When Rb2H(OH) (No. 8) (gap: HSE06, wavelength: 589, thickness: 500) is calculated with r²SCAN+rVV10 with independent particles and HSE06's gap, the spread of the onset of absorption between polarisations is 0.22 eV, the absorption coefficient at 589 nm is 0.00 per μm, the electronic permittivity by independent particles is 2.63 and the Abbe number is 28.5.
When La2TiO4S (Imm2) is calculated with an independent-particle absorption spectrum (r²SCAN, shifted to G0W0's gap), the spread of the onset of absorption between polarisations is 0.16 eV and the calculated height of the onset of absorption above the band gap is 0.12 eV.
When Cs3H(SH)2 (No. 12) (gap: HSE06, wavelength: 589, thickness: 500) is calculated with r²SCAN+rVV10 with independent particles and HSE06's gap, the spread of the onset of absorption between polarisations is 0.19 eV, the absorption coefficient at 589 nm is 0.00 per μm, the electronic permittivity by independent particles is 3.32 and the Abbe number is 21.0.